W3MoO12 (space group Amm2), -1.2% uniaxial strain along [010]; PBE (remark: doubtful); hole conductivity effective mass (directional harmonic mean) 1.655 mₑ